DFT results

formula & symmetry & system & theory & remark & result \\
\hline
hafnium ruthenium silicide Hf2RuSi2 & No. 12 & - & optB88-vdW & - & calculated energy gap 0.0 eV \\
LaIrGe2Si & I4mm & - & SevenNet-0 (machine-learned potential) & - & mean atomic volume 20 Å^3/atom \\
strontium titanium aluminum oxide Sr3TiAl2O9 & No. 164 & neutral oxygen-site vacancy (next to 2 Al), 45-atom cell & GGA-PBEsol & - & density of states N(E) averaged over approximately E_F ± 0.4 eV 0.445 states/eV per atom \\
Fe-Co-Ni compound Fe4Co4Ni5 & No. 87 & (100) surface, 8.9 Å film & GGA-PBEsol & - & mean nearest-neighbour distance 2.408 Å; separation of the film's two opposite outermost atomic planes 8.334 Å; minimum interatomic distance 2.353 Å \\
yttrium nickel aluminum germanide YNiAl4Ge2 & No. 166 & (11-20) surface, 4.1 Å film & SevenNet-0 (machine-learned potential) & - & surface energy σ 1.0 J m-2 \\
hafnium niobium nickel germanide HfNbNiGe2 & No. 12 & titanium atom occupying a hafnium lattice site, 1 in 6 & r2SCAN+SOC & - & density of states N(E) averaged over approximately E_F ± 0.4 eV 0.490 states/eV per atom \\
Ta-Mo-Co-Al compound TaMoCo5Al & No. 38 & neutral antisite cobalt on the molybdenum sublattice, 32-atom cell & r²SCAN & doubtful & max. atomic spin moment m_s 2.027 μB \\
ZrGeSeTe3 & No. 36 & - & r2SCAN+D3(BJ) & - & calculated maximum gap around the Fermi energy 0.652 eV; calculated occupied-unoccupied gap 0.652 eV \\
W-Ru-Cu-Al compound WRuCu2Al6 & No. 38 & (010) surface, 6.4 Å film & PET-OMAD-S (machine-learned potential) & - & surface energy σ 1.5 J m-2 \\
magnesium cadmium mercury telluride MgCd3Hg2Te6 & No. 1 & - & GGA-PBEsol & - & calculated occupied-unoccupied gap 0.179 eV \\
Ir-Sn compound IrSn & No. 164 & molybdenum atom occupying a tin lattice site, 1 in 18 & r²SCAN & - & unit-cell parameter a 3.984 Å; c lattice constant 5.617 Å; average distance from the dopant site to its 6 nearest neighbors 2.526 Å; change in average atomic volume -0.558 % \\
CoNi2AgAl4 & P4/mmm & neutral Ag vacancy, 32-atom cell & GGA-PBEsol & doubtful & net spin magnetisation per cell 1.704 μB \\
lead titanium tin oxide Pb3TiSn2O9 & No. 156 & indium atom occupying a lead lattice site (site 3 of 3), 1 in 6 & r²SCAN & doubtful: the moment doesn't fit the electron count, so bands are partly filled on this k-mesh & net spin magnetisation per cell 0.518 μB; max. atomic spin moment m_s 0.232 μB \\
Y6SbTe3S2 & No. 12 & neutral yttrium self-interstitial, 36-atom cell, from the pure elements & r²SCAN & - & formation enthalpy 4.2 eV \\
calcium sulfide Ca4S3 & No. 166 & (10-11) surface, 6.8 Å film & HSE06 & - & calculated energy gap 0.0 eV \\
Ge3C2 & No. 119 & - & r²SCAN & - & density of states N(E) averaged over approximately E_F ± 0.4 eV 0.066 states/eV per atom \\
L12 Pd3Sn & Pm-3m & As substituting for Sn, 1 in 8 & r²SCAN & doubtful & ΔE_sub 1.3 eV \\
AuAsTe4 & No. 12 & (010) surface, 6.3 Å film & MGGAC & - & CBM depth below vacuum 5.1 eV \\
potassium lithium rhodium hydride K2LiRhH6 & No. 225 & - & HSE06 & - & incompressibility 33 GPa \\
Sr-Y-In compound SrY4In5 & No. 123 & - & r²SCAN & - & unit-cell parameter a 3.821 Å; c lattice constant 19.00 Å; volumetric mass density 6.088 g/cm³; mean nearest-neighbour distance 3.273 Å; minimum interatomic distance 3.235 Å \\
TiNbMo2N4 & P-6m2 & (11-20) surface, 5.7 Å film & BEEF-vdW & - & calculated energy gap 0.0 eV \\
AlB2PAs2 & No. 44 & (100) surface, 3.5 Å film & LDA & - & CBM depth below vacuum 4.2 eV \\
Ti4Al3 & Cmmm & neutral Al vacancy, 28-atom cell & WC & - & density of states N(E) averaged over approximately E_F ± 0.4 eV 0.795 states/eV per atom \\
barium copper chromium telluride BaCuCrTe3 & No. 11 & (010) surface, 4.2 Å film & r2SCAN+rVV10 & - & valence band maximum below the vacuum level 4.7 eV \\
thorium osmium silicide ThOsSi3 & No. 107 & neutral antisite thorium on the osmium sublattice, 25-atom cell & GGA-PBEsol & - & density of states N(E) averaged over approximately E_F ± 0.4 eV 0.528 states/eV per atom \\
nickel antimonide NiSb2 & No. 205 & (001) surface, 9.3 Å film & BEEF-vdW & - & density of states N(E) averaged over approximately E_F ± 0.2 eV 0.399 states/eV per atom \\
ScNi2P2 & I4/mmm & (100) surface, 7.4 Å film & HSE06 & - & calculated energy gap 0.0 eV \\
platinum boride Pt2B & No. 194 & bromine atom occupying a boron lattice site, 1 in 8 & MS-PBEl & doubtful: it includes the strain energy of another functional's geometry & ΔE_sub 5.2 eV \\
Al5As2Sb3 & No. 160 & (11-20) surface, 8.4 Å film & LDA & doubtful: it includes the strain energy of another functional's geometry & surface energy σ 0.7 J m-2 \\
W-Ru-Ni compound WRu2Ni & No. 123 & neutral antisite nickel on the tungsten sublattice, 32-atom cell, from the pure elements & GGA-PBEsol & - & formation enthalpy 1.2 eV \\
Co-Pt compound CoPt3 & No. 221 & gallium atom occupying a platinum lattice site, 4.17% Ga & GGA-PBEsol & - & density of states N(E) averaged over approximately E_F ± 0.4 eV 1.269 states/eV per atom; spin polarisation near the Fermi level -45.93 %; net spin magnetisation per cell 21.94 μB; max. atomic spin moment m_s 1.921 μB \\
Fe-Ir compound Fe2Ir & No. 12 & (100) surface, 4.2 Å film & GGA-PBEsol & - & magnetization M 1.8 Bohr magnetons per atom \\